First-principles data

MgZn3(SeH)Se3Cl (space group P21/m) | HSE06+D3 | magnetic moment: 0.00 μB/atom
Bi3In2Ga3O12 (space group Ia-3d) | hybrid DFT (HSE06) | calculated Eg^dir: 4.53 eV
Tl2Ba5Mn5(SO4)12 (space group P2, monoclinic), gap: own, wavelength: 589, thickness: 500 | r2SCAN+U with independent particles and r2SCAN+U's gap, at long wavelengths | index of refraction n(λ → ∞) at the independent-particle level: 1.71 | zero-frequency birefringence at the independent-particle level: 0.026
TaO2I (space group Cmcm, orthorhombic) | hybrid DFT (HSE06) | calculated E_gap: 1.52 eV
AuIn2AlAs2Te2 (space group P-4m2, tetragonal) | r2SCAN+rVV10 | mean atomic volume: 28.9 Å³/atom
SrGe6N8 (space group Imm2, orthorhombic) | DFT (r2SCAN) | rigidity modulus: 73 GPa | Young modulus: 181 GPa
Rb2MgB2O5 (space group C2, monoclinic) | r2SCAN+U, scaled to measurement | Eem(Mn²⁺) from r²SCAN+U: 2.13 eV
MoB4 (space group R-3m), (01-12) surface | r2SCAN+rVV10 | vacuum work function: 4.75 eV
Hf4Mn7Bi4 (space group P-3m1, trigonal) | DFT (r2SCAN) | E_form: -0.07 eV per atom
W5ReSi12 (space group P2/m) | DFT (r2SCAN) | E_form: -0.30 eV per atom
Li3TlF6 (space group P21/c), (101) surface | HSE06, as a correction to r2SCAN+rVV10 (remark: about 0.5 eV less on a face of like energy) | HSE06 depth of the valence band maximum below the vacuum level: 10.33 eV | electron affinity (EA) from the HSE06 hybrid functional: 4.90 eV
La10Os7Ir3Si10 (space group Pmm2) | DFT (r2SCAN) | rigidity modulus: 48 GPa | Young modulus: 120 GPa
Ga4As2O9 (space group Cccm) | DFT (r2SCAN) | bulk modulus K: 132 GPa
natisite-type Na2TiGeO5 | hybrid DFT (HSE06) | calculated Eg^dir: 5.51 eV
Y4Hg3F18 (space group I-43m, cubic) | DFT (r2SCAN) | bulk modulus K: 97 GPa
Ba2PdHfO6 (space group Fm-3m, cubic), (100) face | r2SCAN+rVV10 (remark: may be polar) | E_surf: 1.51 J/m²